aqueous conversion of [Sr(C5H7O2)(H2O)6]⁺ (dodecahedral, singlet, ligand bound by 2 carbonyl O) to [Sr(C5H7O2)(H2O)7]⁺ (tricapped trigonal prismatic, singlet, ligand bound by 2 carbonyl O), balanced by liquid water; ligand, in any protonation state: acetylacetonate by PBE0-D3(BJ)/SMD//B3LYP-D4 with no outer waters (remark: not checked against measurements) => standard Gibbs free energy change at 25 °C 12.1 kJ/mol
aqueous conversion of [Ba(H3SiO4)(H2O)7]⁺ (dodecahedral, singlet, ligand bound by 1 OH, protonated at O ×2 and coordinated O) to [Ba(H3SiO4)(H2O)6]⁺ (pentagonal bipyramidal, singlet, ligand bound by 1 O, protonated at O ×3), balanced by liquid water; ligand, in any protonation state: silicate by r²SCAN-D4/SMD//B3LYP-D4 with no outer waters (remark: not checked against measurements) => standard Gibbs free energy change at 25 °C 8.5 kJ/mol
aqueous conversion of [Fe(NH3)5(H2O)]²⁺ (octahedral, quintet) to [Fe(NH3)5(H2O)]²⁺ (octahedral, singlet) by LC-ωPBE-D3(BJ)/SMD//B3LYP-D4 with no outer waters (remark: not checked against measurements) => standard Gibbs free energy change at 25 °C 65.4 kJ/mol
aqueous conversion of [BiCl4(H2O)2]⁻ (octahedral, singlet) to [BiCl4]⁻ (seesaw, singlet), H₂O(l) used to balance the equation by LC-ωPBE-D3(BJ)/SMD//B3LYP-D4 with no outer waters (remark: not checked against measurements) => standard Gibbs free energy change at 25 °C -13.6 kJ/mol